Simulation summary

Crystal; Symmetry; Case; Functional; Remark; Energy of substitution [eV]
Ca2 Ir1 Ni4 Sb3; #21; Sb-site As (4-fold site), sublattice concentration 1/9; DFT-HSE06; doubtful: it includes the strain energy of another functional's geometry; 0.0
LiNbO3-type zinc metagermanate; -; Zn-site Mn, sublattice concentration 1/8; DFT-r2SCAN; -; -0.5